| Compound | Symmetry | Case | Method | Remark | Result |
|---|---|---|---|---|---|
| AlAs | #216 | boron on the aluminum sublattice at the Al-core 90° Shockley partial dislocation, Burgers vector 1/6⟨112⟩, line along ⟨110⟩, glide plane (111), core structure: glide set, with the double-period reconstruction, one defect per 16.1 Å of line | DFT-r2SCAN | not checked against measurements | (+1/0) transition level above the bulk valence band maximum for the defect at the dislocation core 0.83 eV |
| GaSb | F-43m | Cd on Ga's site at the Ga core of the 90° Shockley partial, Burgers vector 1/6⟨112⟩, line along ⟨110⟩, glide plane (111), core structure: glide set, with the double-period reconstruction, one defect per 17.3 Å of line | HSE06 on r2SCAN geometries | not checked against measurements; includes the potential of a charged line, which depends on the cell; an electronic state is unsure | (+1/-1) transition level above the bulk valence band maximum for the defect at the dislocation core 0.30 eV |
| GaP | #216 | Cu_i at the Ga core of the Lomer edge dislocation, Burgers vector 1/2⟨110⟩, line along ⟨110⟩, glide plane (001), core structure: 5/7 ring, one defect per 15.4 Å of line | DFT-r2SCAN | not checked against measurements; the crystal between the cell's cores is strongly sheared | (+1/0) transition level above the bulk valence band maximum for the defect in bulk material 1.69 eV; (0/-1) transition level above the bulk valence band maximum for the defect in bulk material 1.70 eV |
| InP | #216 | nickel on the indium sublattice at the In-core 90° Shockley partial dislocation, Burgers vector 1/6⟨112⟩, line along ⟨110⟩, glide plane (111), core structure: glide set, with the double-period reconstruction, one defect per 16.7 Å of line | HSE06 on r2SCAN geometries | not checked against measurements; includes the potential of a charged line, which depends on the cell | (+2/0) transition level above the bulk valence band maximum for the defect at the dislocation core 0.90 eV |
| GaAs | #216 | interstitial Ni atom at the Ga-type core of the Frank partial of vacancy character, b = 1/3⟨111⟩, ξ = ⟨110⟩, SF plane (111), best core geometry from the search, supercell length 16.0 Å per defect along the line | DFT-r2SCAN | not checked against measurements; includes the potential of a charged line, which depends on the cell | (+2/+1) transition level above the bulk valence band maximum for the defect at the dislocation core 0.14 eV; (+1/0) transition level above the bulk valence band maximum for the defect at the dislocation core 0.32 eV |
| Si | Fd-3m | Cd on Si's site at the 90° Shockley partial, Burgers vector 1/6⟨112⟩, line along ⟨110⟩, glide plane (111), core structure: glide set, with the single-period reconstruction, one defect per 15.4 Å of line | DFT-r2SCAN | not checked against measurements | (+1/0) transition level above the bulk valence band maximum for the defect in bulk material 0.07 eV; (0/-1) transition level above the bulk valence band maximum for the defect in bulk material 0.30 eV; (-1/-2) transition level above the bulk valence band maximum for the defect in bulk material 0.63 eV |